First-principles data

When Sc4C3 (I-43d) is calculated with r2SCAN, the slope of E_g(T) at T = 300 K is 0.04 meV/K, the zero-point motion correction to the bandgap is -30 meV, the E_g(300 K) − E_g(static lattice) is -19 meV, the thermal shift of the energy gap on going from 0 to 300 K is 11 meV and the isotropic average of the electronic dielectric tensor is 16.20. When hexagonal Ba3MgTiWO9 (P6_3mc, #186) is calculated with r2SCAN, the NLO coefficient d_powder is 1.10 pm/V, the d_max for E(2ω) ∥ E(ω) is 2.60 pm/V and the Miller's delta is 0.035 pm/V. When p-type conduction in monoclinic AgAlTeS (Cc, #9) is calculated with HSE06+SOC, the thermopower at 600 K for a doping level of 1e+18 cm⁻³ is 690 μV K⁻¹, the thermopower at 600 K for a doping level of 1e+19 cm⁻³ is 493 μV K⁻¹, the thermopower at 600 K for a doping level of 1e+20 cm⁻³ is 305 μV K⁻¹ and the thermopower at 600 K for a doping level of 1e+21 cm⁻³ is 142 μV K⁻¹. We ran r2SCAN+rVV10 on cubic ordered Hg0.25Cd0.75Se (P-43m, #215) (T = 300 K) and found that its median phonon mean free path for heat conduction is 7.4 nm, its median v_g of heat-carrying phonons is 1.5 km s⁻¹ and its median lifetime of the phonons responsible for heat conduction is 5.6 ps.